Q: What does LC-ωPBE-D3(BJ)/SMD//B3LYP-D4 give for the aqueous reaction of HF with Si(NH2)3–N(SiH3)2 (a molecular model of silicon nitride) to cleave the Si–N linkage (extra explicit waters: 3, etchant: 1 M, mechanism: associative) (remark: this method missed its lab check; in ωB97M-V/SMD it lies below a neighboring minimum, so is no barrier from that side)?
A: The G(TS5, Si–N cleavage) − G(separated reactants) at 25 °C is 8.1 kJ mol⁻¹.

Q: What does PBE0-D3(BJ)/SMD//B3LYP-D4 give for Si–N bond cleavage by aqueous H2PO4⁻ in the silicon nitride cluster model SiF3-N(SiH3)2 (extra explicit waters: 3, etchant: 1 M, mechanism: associative) (remark: this method missed its lab check; the vibrations don't confirm a saddle)?
A: The relative Gibbs energy of TS5 (H transfer, 25 °C, separated reactants = 0) is -6.3 kJ mol⁻¹.

Q: What does PBE0-D3(BJ)/SMD//B3LYP-D4 give for the aqueous cleavage of the Si-N bond of SiF3-NHSiH3 (a cluster model of silicon nitride) by acetic acid (extra explicit waters: 3, etchant: 1 M, mechanism: associative) (remark: this method missed its lab check)?
A: The G(TS5, Si–N cleavage) − G(separated reactants) at 25 °C is 26.5 kJ mol⁻¹ and the G(product complex) − G(separated reactants) at 25 °C is -21.4 kJ mol⁻¹.

Q: What does PBE0-D3(BJ)/SMD//B3LYP-D4 give for the breaking of the Ge-O bond in a cluster model of GeO2, Ge(OH)F2-OGe(OH)3, on reaction with HF in the aqueous phase (extra explicit waters: 3, etchant: 1 M, mechanism: associative) (remark: this method missed its lab check)?
A: The G(TS5, Ge–O cleavage) − G(separated reactants) at 25 °C is 17.3 kJ mol⁻¹ and the G(product complex) − G(separated reactants) at 25 °C is -13.0 kJ mol⁻¹.

Task: estimate the r2SCAN-D4/SMD//B3LYP-D4 result for the aqueous cleavage of the Si-O bond of Si(OH)F2-OSiH3 (a cluster model of SiO2) by F⁻ (6 further explicit waters, etchant at 1 mol/L, associative path) (remark: this method missed its lab check).
Answer: G(TS5, Si–O cleavage) − G(separated reactants) at 25 °C 20.3 kJ mol⁻¹ and G(product complex) − G(separated reactants) at 25 °C -17.3 kJ mol⁻¹

Q: What does LC-ωPBE-D3(BJ)/SMD//B3LYP-D4 give for the H3PO4-aided reaction of Si(NHSiH3)F2-NHSiH3 (SiN cluster model) with liquid water to break the Si-N bond (extra explicit waters: 3, etchant: 1 M, mechanism: associative) (remark: this method missed its lab check; in ωB97M-V/SMD it lies below a neighboring minimum, so is no barrier from that side)?
A: The relative Gibbs energy of TS5 (H transfer, 25 °C, separated reactants = 0) is -39.5 kJ mol⁻¹.

Task: estimate the ωB97M-V/SMD//B3LYP-D4 result for the breaking of the Ge-O bond in a cluster model of SiGe oxide, GeF3-OSiH3, on reaction with HCl in the aqueous phase (1 M pre-complexed etchant, +3 explicit H2O, associative route) (remark: this method missed its lab check).
Answer: G(TS5, Ge–O cleavage) − G(separated reactants) at 25 °C -4.4 kJ mol⁻¹ and G(product complex) − G(separated reactants) at 25 °C -36.6 kJ mol⁻¹

Task: estimate the ωB97M-V/C-PCM//B3LYP-D4 result for the breaking of the Si-O bond in a cluster model of SiO2, Si(OSiH3)F2-OSiH3, on reaction with H2PO4⁻ in the aqueous phase (extra explicit waters: 3, etchant: 1 M, mechanism: associative) (remark: this method missed its lab check).
Answer: G(TS5, Si–O cleavage) − G(separated reactants) at 25 °C 32.1 kJ mol⁻¹ and G(product complex) − G(separated reactants) at 25 °C 14.6 kJ mol⁻¹